Calculated properties

Within DFT (PBEsol), BaHgSe2 (Amm2) (-1% uniaxial strain along [100]) is found to have a strain energy of 0.472 meV per atom and a stress along the uniaxial loading direction (positive for tension) of -0.500 GPa. Na2HgBr3Cl (Cm) was studied in RS-DDH, where its calculated lowest direct band-gap energy E_dir equals 4.603 eV. Within HSE06 hybrid DFT, Hf2NbC3 (P-3m1, No. 164) (ε_[0001] = +1.6%, uniaxial) is found to have a mean atomic volume of 12.1 Å³/atom. Within r²SCAN+D3(BJ), antifluorite dimagnesium germanide is found to have a mean atomic volume of 21.1 Å³/atom. Within DFT (PBEsol), ordered GeS0.5Te0.5 (Cm, No. 8) (remark: without LO-TO splitting) is found to have an ω_max(Γ) of 209 cm^-1. IrAl2 (Fm-3m, No. 225) was studied in DFT (PBEsol), where its ΔH_f equals -0.66 eV per atom. Within r2SCAN meta-GGA, CuAgAl2S2Se2 (P1, No. 1) is found to have a mean atomic volume of 21.3 Å³/atom. Zr3Au (Pm-3n) (on the lattice of Ti3Au) was studied in PBEsol+SOC, where its calculated E_gap equals 0.00 eV.